We ran HSEsol on magnesium silver cadmium telluride (MgAgCd2Te4) [No. 40] and found that its density of states within about 0.4 eV of the Fermi energy is 0.392 states/eV per atom.

When ordered Ti0.8Zr0.2S2 [No. 164] is calculated with rev-vdW-DF2, the density of states within about 0.4 eV of the Fermi energy is 0.249 states/eV per atom.

We ran r2SCAN on skutterudite Os4LaAs12 (-2.4% uniaxial strain along [111]) and found that its density of states within about 0.4 eV of the Fermi energy is 0.552 states/eV per atom, its energy relative to the unstrained structure is 7.051 meV atom⁻¹ and its uniaxial stress σ (positive in tension) is -5.117 GPa.

When ordered TiMoS0.5Se3.5 [No. 156] is calculated with SCAN, the density of states within about 0.4 eV of the Fermi energy is 0.256 states/eV per atom.